First-principles data

Formula & Space group & Case & Functional & Remark & Result & measured \\
\hline
Sr4Te3 & R-3m, no. 166 & - & rev-vdW-DF2 & - & volume per atom 40.3 A^3/atom & - \\
PbTiB2O6 & R-3, no. 148 & - & hybrid DFT (HSE06) & - & calculated minimum direct band gap 4.05 eV & - \\
LiGe3SbTe5 & R3m, no. 160 & - & HSE06+D3 & - & volume per atom 25.6 A^3/atom & - \\
Ag2CdSiTeSe3 & Pc & - & hybrid DFT (HSE06) & - & calculated minimum direct band gap 1.67 eV; density 5.46 g cm⁻³; energy above the convex hull of competing phases 31 meV per atom & - \\
Ga3Co2Ca & Cmcm, no. 63 & - & DFT (r2SCAN) & - & volume per atom 16.4 A^3/atom & - \\
LaBi3Ni4O12 & P1 & - & Boltzmann equation in r2SCAN+U & without scattering by spins & lattice thermal conductivity anisotropy κ_max/κ_min at 300 K (r2SCAN+U, BTE) 1.30; lowest directional κL at 300 K (r²SCAN+U) 1.77 W m-1 K-1; r2SCAN+U BTE lattice thermal conductivity κ_lat at 300 K, averaged over x, y and z 2.00 W m-1 K-1 & - \\
Ca2GeO4 & P-3m1, no. 164 & - & Boltzmann equation in the hybrid HSE06 & - & relative coherence contribution to the lattice thermal conductivity at 300 K (HSE06) 8.06 %; max/min LTC anisotropy at 300 K (DFT-HSE06 + BTE) 2.22; HSE06 Boltzmann-transport lattice thermal conductivity κl along the poorest-conducting direction at 300 K 2.96 W m-1 K-1; mean fractional phonon linewidth ⟨Γ/ω⟩ at T = 300 K from HSE06 1.9 %; average lattice thermal conductivity at 300 K from the Boltzmann transport equation (HSE06) 4.16 W m-1 K-1 & Ca2GeO4 (cunyite, Pnma): thermal conductivity 0.03 W/(cm K) (298 K, Cr4+-doped laser crystal) \\
In2BaI6 & R3, no. 146 & - & r2SCAN+rVV10 & - & K0 9 GPa & - \\
AlGaCu2Se2S2 & C2, no. 5 & - & DFT (r2SCAN) & with a line 97% as strong at 400 cm⁻¹ & phonon frequency with the largest IR intensity 417 cm⁻¹ & - \\
MoO5P & Cc, no. 9 & - & r2SCAN+U & - & density 3.96 g cm⁻³; energy above the convex hull of competing phases 6 meV per atom & MoO5P (P4/n): density 4.06 g/cm³ (single crystal, directly measured density) \\
Sr2SiS4 & P21/m, no. 11 & - & r2SCAN+rVV10 & - & density 3.26 g cm⁻³; energy above the convex hull of competing phases -65 meV per atom; atomisation energy per atom 4.83 eV per atom & density 3.18 g/cm³ (monoclinic, direct density measurement) \\
HfSe & P-6m2 & (20-21) surface & r2SCAN+rVV10 & - & γ_surf 1.87 J/m^2 & - \\